DFT results

Cs2KCoC6N6 (Fm-3m, cubic) was studied in AK13, where its mean electronic relative permittivity equals 2.079, its long-wavelength refractive index (mean over directions) equals 1.442 and its birefringence (extraordinary less ordinary index) equals 0.000.